DFT results

| compound | case | theory | remark | result |
|---|---|---|---|---|
| Σ77 (8-23)[11-2] symmetric tilt grain boundary in fcc Ir | - | RPBE | not checked against measurements | work of separation 3.80 J/m² |
| Σ11 (441)/(-2-25)[1-10] asymmetric tilt grain boundary in bcc Ta | - | RPBE | not checked against measurements; may depend on the cell's size | work of separation 3.59 J/m² |
| the Σ39 (111) twist grain boundary in fcc Cu | - | RPBE | not checked against measurements | work of separation 1.91 J/m² |
| Σ51 (551)[1-10] symmetric tilt grain boundary in CsCl-type RhAl | - | RPBE | not checked against measurements | work of separation 2.33 J/m² |
| the (41-52) twin boundary in hcp Ru | - | DFT (r2SCAN) | not checked against measurements | work of separation 4.77 J/m² |
| Σ83 (119)[1-10] symmetric tilt grain boundary in rock-salt TaC | - | DFT (PBEsol) | not checked against measurements | work of separation 2.40 J/m² |
| Σ41 (910)[001] symmetric tilt grain boundary in bcc W | - | DFT (r2SCAN) | not checked against measurements; may depend on the cell's size | work of separation 6.60 J/m² |
| fcc Rh(111)/C (7.1 atoms/nm²)/fcc Rh(111) interface | bottom-up stacking order, aligned close-packed rows, the two electrodes twinned with respect to each other | RPBE | the same calculation in r2SCAN missed its lab check; an idealized interface | work of separation (at the weakest cut) 3.02 J/m² |
| Σ67 (337)[1-10] symmetric tilt grain boundary in fluorite CoSi2 | - | DFT (PBEsol) | not checked against measurements; may include another fault beside the boundary; a lower structure may exist; may depend on the cell's size | work of separation 3.43 J/m² |
| [11-2] symmetric tilt Σ33(714) GB in body-centred cubic Nb | - | DFT (r2SCAN) | not checked against measurements | work of separation 3.57 J/m² |
| the Al-terminated θ-CuAl2(110) / 3.3 O atoms per nm² / Al2-terminated θ-CuAl2(110) junction | listed from the bottom up, close-packed rows parallel | RPBE | the same calculation in r2SCAN missed its lab check; an idealized interface | work of separation (at the weakest cut) 1.75 J/m² |
| (410)[001] symmetric tilt CSL boundary (Σ = 17) in B1-phase MgO | - | DFT (PBEsol) | not checked against measurements | work of separation 1.13 J/m² |
| Σ11 (441)/(-2-25)[1-10] asymmetric tilt grain boundary in CsCl-type RuAl | - | DFT (r2SCAN) | not checked against measurements | work of separation 3.74 J/m² |
| (21-33)-twin boundary in WC-prototype TaN | - | DFT (PBEsol) | not checked against measurements; a lower structure may exist; the cut leaves faces that lie above the crystal's plain ones | work of separation 4.27 J/m² |
| (10-11) TB in WC (WC type) | - | RPBE | not checked against measurements | work of separation 5.17 J/m² |
| Σ49 (853)[-111] symmetric tilt grain boundary in bcc Mo | - | DFT (PBEsol) | not checked against measurements | work of separation 4.80 J/m² |